Calculated properties

| Compound | Space group | System | experiment | Method | Result |
|---|---|---|---|---|---|
| Ag₂S (silver sulfide) | No. 63 | (010)-oriented surface, 3.5 Å thick | Ag2S (P21/c): electron affinity = 3.66 eV | DFT-PBEsol | conduction band minimum below the vacuum level 3.68 eV |
| KNa₂N₉ | No. 12 | - | - | DFT (LDA) | harmonic mean of the directional hole effective masses 2.093 m₀ |
| RhCuAl2 | P4/mmm | (110) surface, 4.2 Å film | - | DFT-PBEsol | density of electronic states g(E) within roughly 0.2 eV on either side of the Fermi level 0.587 states/eV per atom |
| ZrSiC₂ | No. 160 | (112̄0)-oriented surface, 9.9 Å thick | - | optB88-vdW | ionisation energy 3.58 eV |